Computed values

DFT-r2SCAN run on Ca2LaAg3 (Cmmm) finished: enthalpy of formation = -0.28 eV/atom
r²SCAN+rVV10 run on Y3Bi2Te (Immm) finished: enthalpy of formation = -1.31 eV/atom